Simulation summary

We ran vdW-DF3-opt1 on the ZrRh3Ge2 (10-10) surface (P63/mmc, #194) (7.3 Å thick layer) and found that its density of states within about 0.2 eV of the Fermi level is 0.661 states/eV per atom.